Crystal & Space group & System & Theory & Result \\
\hline
Si2GeC & P-4m2 & - & DFT (PBEsol) & density of electronic states g(E) within roughly 0.4 eV on either side of the Fermi level 0.197 states/eV per atom; frequency of the highest optical mode at Γ in the computed cell 616.0 cm⁻¹ \\
CoNi4Si10 & Immm, #71 & neutral nickel monovacancy (VNi) (site 1 of 2), 30-atom host supercell & r2SCAN+rVV10 & density of electronic states g(E) within roughly 0.4 eV on either side of the Fermi level 0.228 states/eV per atom \\
Zr2CS MAX phase & P63/mmc & neutral Zr vacancy, 32-atom cell & revPBE & density of electronic states g(E) within roughly 0.4 eV on either side of the Fermi level 0.255 states/eV per atom \\
GST-124 & R-3m, #166 & neutral germanium on the tellurium site (GeTe) (next to 3 Sb and 3 Te), 28-atom host supercell & SCAN & density of electronic states g(E) within roughly 0.4 eV on either side of the Fermi level 0.405 states/eV per atom \\
CGeSn2 & P-4m2, #115 & neutral native tin interstitial (Sn_i), 32-atom host supercell & DFT (PBE) & density of electronic states g(E) within roughly 0.4 eV on either side of the Fermi level 0.236 states/eV per atom \\
AlBAsSb & R3m & neutral Al-on-B antisite, 28-atom cell & r2SCAN meta-GGA & density of electronic states g(E) within roughly 0.4 eV on either side of the Fermi level 0.124 states/eV per atom \\
IrLaSi3 & I4mm, #107 & aluminum substitutional on silicon (AlSi) (5-fold site), 3.7% Al-doped & r2SCAN meta-GGA & density of electronic states g(E) within roughly 0.4 eV on either side of the Fermi level 0.299 states/eV per atom \\
LuAu2In & Fm-3m & Pb substituting for In, 1 in 8 & rVV10 & density of electronic states g(E) within roughly 0.4 eV on either side of the Fermi level 0.365 states/eV per atom \\